Within TASK, Na₂AsPS₄ in P1, #1 (+2% strain along the [001] axis, no transverse cell relaxation) is found to have a calculated lowest direct bandgap of 2.218 eV.
Cs2Li3At5 in C2/m (+3.6% biaxial strain in the (100) plane, other dimensions held) was studied in r2SCAN meta-GGA, where its calculated band gap Eg equals 3.4 eV.
Within DFT (PBEsol), YCuSe₂ in P2/m, #10 is found to have a hole eff. mass (directional harmonic avg.) of 0.304 m_e, a GH of 30.45 GPa, a Hill-averaged Young's modulus of 78.51 GPa, a Poisson's ratio (Voigt–Reuss–Hill average) of 0.289 and a polycrystalline longitudinal sound velocity of 4.202 km/s.
Within HSE06 hybrid DFT, ordered Lu₂Hf₀.₅Zr₀.₅N₃ in C2/m, #12 is found to have an electronic density of states near the Fermi level (within about 0.4 eV) of 0.145 states/eV per atom and a ΔE_mix vs. P-3m1 Lu₂HfN₃ and P-3m1 Lu₂ZrN₃ of -0.561 meV per atom.
Within DFT (PBEsol), CSi₅ in P3m1, #156 is found to have a formation energy of 0.3 eV/atom.
AlB₂PAs₂ in Imm2, #44 (ε_[010] = +2.4%, uniaxial) was studied in PET-OMat-S (machine-learned potential) (remark: without LO-TO splitting), where its highest phonon wavenumber at q = 0 (without LO–TO splitting) equals 658 1/cm.
CsMg₄Bi₃ in P4/mmm, #123 was studied in PBEsol+D3(BJ), where its formation energy equals -0.4 eV/atom.
Within SG4, Pt₆ZnSb in Fm-3m, #225 is found to have a mean atomic volume of 15 Å^3/atom.
Within DFT (PBEsol), Sr₂Sb₂O₇ in Imma, #74 (-2.4% biaxial strain parallel to (001), zero out-of-plane strain) is found to have a static relative permittivity of 13.
LaSc₂LuO₆ in P3m1, #156 was studied in LDA (VWN), where its hole eff. mass (directional harmonic avg.) equals 1.266 m_e.
Within HSE12, Y4Ga2O in I4/mmm is found to have a calculated band gap Eg of 0.0 eV.
LiBaF₃ in Pm-3m, #221 was studied in DFT (PBEsol) (remark: doubtful), where its hole eff. mass (directional harmonic avg.) equals 1.697 m_e.